{"compound": "a-SiO2 slab with 4.1 surface OH per nm²", "system": "reaction [CHO2]* + Hf(NMe2)4 → NMe2* + [CHO2]Hf(NMe2)3 (Hf(NMe2)4 = tetrakis(dimethylamido)hafnium) at a full inhibitor layer of HCOOH (bound by HCOOH + OH* → CHO2* + H2O; 4.1 per nm²), 1.45 nm² supercell, gas pressure 10 Pa", "method": "transition-state theory on optB88-vdW//r2SCAN+rVV10", "remark": "not checked against measurements; an unconfirmed saddle; one patch of a glass that a learned potential made; the slab has a lower form; with estimated vibrations", "log₁₀ of the net reaction rate per surface site (s⁻¹) at 150 °C, side reactions ignored": -7.6, "log₁₀ of the net reaction rate per surface site (s⁻¹) at 250 °C, side reactions ignored": -7.2, "log₁₀ of the net reaction rate per surface site (s⁻¹) at 350 °C, side reactions ignored": -6.9}